With optB88-vdW on rev-vdW-DF2 geometries, we obtain for an ordered monolayer of the phosphonic acid C7H9O3P (R-PO(OH)2 → RPO3H* + H*, R = benzyl, H* on a surface anion) on clean monoclinic HfO$_2$(001) (remark: not checked against measurements; the surface may rebuild to a lower form; a small difference, which magnifies errors; at one density or more, includes a rearrangement of the surface; at one density or more, protons moved, so the layer isn't quite the equation's product) a ΔE per added molecule (2.53 → 3.79 molecules/nm², ΔE < 0 favorable) of -3.2 eV.
With r²SCAN+rVV10 on rev-vdW-DF2 geometries, we obtain for an ordered monolayer of the phosphonic acid C12H24F3O3P (R-PO(OH)2 → RPO3H* + ½ H2, R = 12,12,12-trifluorododecyl) on bare Pt(111) (remark: not checked against measurements; a small difference, which magnifies errors; at one density or more, includes a rearrangement of the surface) a ΔE per added molecule (4.28 → 5.00 molecules/nm², ΔE < 0 favorable) of -2.2 eV.